First-principles data

Crystal	Symmetry	Case	Method	Remark	Result
HfSH2	R3m, #160	-	DFT (r2SCAN)	-	bulk elastic modulus 131 GPa
TiCu2	Cmcm, #63	-	hybrid DFT (HSE06)	-	N(E) within ~0.2 eV of E_F 0.177 states/eV per atom
ScInAl2N4	P2/m	-	WC	-	enthalpy of formation -1.0 eV/atom
TiRh5	Cmmm, #65	+2% uniaxial strain parallel to [001]	WC	-	calculated E_g 0.0 eV
Al2PAs	P-4m2, #115	at 2 GPa	PBEsol on HSE06 bands + spin-orbit coupling	doubtful	hole mobility μ_h along [001] at 300 K 155.4 cm²/Vs
Ta2Pd	P4/nmm, #129	[001]–[100] shear strain: +1.5%	PET-OMAD-S (machine-learned potential)	-	lowest optical phonon frequency at Γ (imaginary shown as negative) 77.07 1/cm
SrAu2Ga	R-3m, #166	-	PET-OMAD-S (machine-learned potential)	-	bulk elastic modulus 60 GPa
Na2AlGaSe4	I-42m, #121	-	DFT-PBEsol	-	lowest optical phonon frequency at Γ (imaginary shown as negative) 75.28 1/cm; average electronic part of the relative permittivity 6.398; long-wavelength index of refraction (isotropic average) 2.529; birefringence Δn (n_e − n_o) 0.299